One impact of a neutral 50 eV Ar atom on bare W(110) (incident at 30° from the normal, on a line that passes 0.55 Å from W at the top and 0.63 Å from W 2.1 Å below the top, slab at 0 K, depths below the host's highest atom, negative above it) was studied in r2SCAN molecular dynamics (remark: one trajectory, not a mean), where its distance between the projectile and the closest atom at time 0.8 fs equals 4.31 Å, its distance between the projectile and the closest atom at time 5 fs equals 3.88 Å, its distance between the projectile and the closest atom at time 9.2 fs equals 3.35 Å, its distance between the projectile and the closest atom at time 13.4 fs equals 2.71 Å, its distance between the projectile and the closest atom at time 17.6 fs equals 2.08 Å and its distance between the projectile and the closest atom at time 22.2 fs equals 1.50 Å.
Within r2SCAN, polar orthorhombic Hf$_{0.5}$Zr$_{0.5}$O$_2$ (S.G. 29, Pca21), 1.56% O site vacancies, uncompensated (ε = +2% (biaxial), (111) film, Hf$_{16}$Zr$_{16}$O$_{63}$ SQS supercell, uniform P reversal, oxygen moving across the cation planes via a Pbcm structure) (remark: the same calculation in r2SCAN+rVV10 missed its lab check; real films switch at far lower fields) is found to have a homogeneous-switching coercive field from the path's steepest slope, forward of 16.2 MV/cm and an intrinsic coercive field for backward switching, from the steepest slope of the energy path of 17.1 MV/cm.
Within RPBE, C diffusion along the bcc Ta Σ3[1$\bar{1}$0](111) STGB (remark: the same calculation in r2SCAN missed its lab check) is found to have a segregation energy from the energetically most favorable site in bulk tantalum (negative if exothermic) of -0.76 eV.
Within PBEsol on r2SCAN geometries, Hf on Ti's site in amorphous Ti35Al15N50 (mean over sites) (remark: not checked against measurements; a learned potential made the glass; some hops don't start from their lowest state; sites were chosen for an easy hop of the host's atom) is found to have a ΔE‡ for the hop into a neighboring Ti vacancy of 0.67 eV.